Within HSE06, an antimony dopant on a nitrogen site in beta-Si3N4 (P6_3/m, no. 176) (charge +1, spin 1/2, on the N site with 3 Si at a mean 1.74 Å, about Cs symmetry, nucleus: N with 3 Si at 1.68 to 1.73 Å, 3.57 Å from the atom with the most spin) (remark: this charge is never the stable one) is found to have an isotropic part of the nitrogen-14 hyperfine tensor of 8.65 MHz, a ¹⁴N anisotropic hyperfine constant b (A∥ = a + 2b) of 1.04 MHz, a ¹⁴N NQCC of -2.11 MHz, a η of 0.25, a Voronoi spin population of the atom of 0.026 electrons and a PAW-sphere s spin population of the atom of 0.003 electrons.